Relaxed structures from a DFT study of the aqueous cleavage of the Si-O bond of Si(OH)F2-OH by HF with HCl; 3 further explicit waters, its parts already together

They can include metastable forms and fragments. Learned potentials proposed many of the starting structures.

The reactants' complex (1 Cl, 3 F, 10 H, 5 O and 1 Si atoms, singlet), relaxed in B3LYP-D4 in a continuum of water:
20
pbc="F F F"
O 0.875 -0.545 -1.265
Si 0.257 -1.994 -0.889
F 0.402 -3.004 -2.116
F 1.225 -2.573 0.241
O -1.284 -2.02 -0.455
F -0.623 1.193 -2.445
Cl -2.105 0.059 1.589
O -1.855 2.168 -0.652
O 2.136 0.893 0.543
O 0.827 0.299 2.525
H 0.324 0.114 -1.776
H -2.75 2.425 -0.928
H -1.612 -1.361 0.22
H 1.573 0.618 1.452
H -1.974 1.502 0.077
H -1.187 1.624 -1.668
H 3.065 0.619 0.648
H 1.743 0.35 -0.208
H 1.087 -0.576 2.859
H -0.124 0.208 2.247

The products' complex (1 Cl, 3 F, 10 H, 5 O and 1 Si atoms, singlet), relaxed in B3LYP-D4 in a continuum of water:
20
pbc="F F F"
O 0.662 -1.728 -0.598
Si 1.442 -1.922 0.766
F 1.912 -0.553 1.431
F 0.631 -2.709 1.88
O -1.311 -0.048 1.536
F 2.786 -2.73 0.514
Cl -2.308 -1.858 -0.824
O -0.585 1.835 -0.053
O 1.993 1.893 -0.196
O -1.613 0.88 -2.199
H -0.339 -1.784 -0.692
H -1.964 0.209 2.206
H -0.949 1.498 -0.954
H -0.854 1.124 0.638
H 0.434 1.866 -0.105
H -1.792 -0.645 0.914
H 2.369 2.738 0.1
H 2.333 1.232 0.431
H -1.881 -0.019 -1.888
H -0.967 0.721 -2.906

An intermediate (1 Cl, 3 F, 10 H, 5 O and 1 Si atoms, singlet), relaxed in B3LYP-D4 in a continuum of water:
20
pbc="F F F"
O -1.376 -0.931 1.114
Si -1.868 -0.692 -0.48
F -0.484 -1.533 -0.996
F -2.799 -1.812 -1.219
O -1.332 0.654 -1.341
F -3.26 0.132 0.025
Cl 1.126 2.587 1.718
O 1.077 1.506 -1.064
O 1.032 -0.393 1.829
O 2.073 -0.846 -0.527
H -1.992 -0.583 1.779
H -1.938 1.411 -1.315
H 1.582 -0.64 1.017
H 0.063 -0.643 1.586
H 0.109 1.192 -1.219
H 1.32 -1.367 -0.878
H 1.615 0.656 -0.955
H 1.063 0.623 1.883
H 1.095 1.959 -0.153
H 2.894 -1.281 -0.807

An intermediate (1 Cl, 3 F, 10 H, 5 O and 1 Si atoms, singlet), relaxed in B3LYP-D4 in a continuum of water:
20
pbc="F F F"
O 1.856 0.078 -0.049
Si 1.541 1.216 -1.218
F 0.97 2.67 -0.781
F 1.584 0.796 -2.783
O -0.223 0.672 -1.244
F 3.108 1.779 -1.265
Cl -0.903 -2.149 -2.063
O 0.448 -2.018 0.597
O -1.243 -1.142 2.24
O -1.73 1.183 0.847
H 1.037 -1.215 0.41
H -0.804 0.876 -0.445
H -0.458 -0.25 -1.576
H -2.039 -1.693 2.315
H -2.65 1.376 0.598
H -0.272 -1.703 1.292
H -0.037 -2.188 -0.278
H -1.535 -0.3 1.814
H 2.775 0.039 0.262
H -1.427 1.972 1.328

The products' complex (1 Cl, 3 F, 10 H, 5 O and 1 Si atoms, singlet), relaxed in B3LYP-D4 in a continuum of water:
20
pbc="F F F"
O -0.995 -0.084 1.687
Si -0.758 1.48 1.527
F -1.835 2.078 0.528
F -0.913 2.285 2.888
O 0.363 -0.732 -1.729
F 0.678 1.855 0.965
Cl 1.219 -1.681 2.724
O -1.77 -1.572 -0.572
O 2.31 -0.936 -0.09
O -0.03 1.77 -2.276
H -1.661 -1.164 0.313
H 0.21 0.258 -1.919
H 1.144 -0.821 -1.06
H 2.934 -1.626 -0.365
H 0.552 2.352 -1.762
H -0.485 -1.104 -1.286
H -1.78 -2.531 -0.418
H 2.005 -1.203 0.815
H -0.258 -0.677 2.078
H -0.93 2.054 -2.049
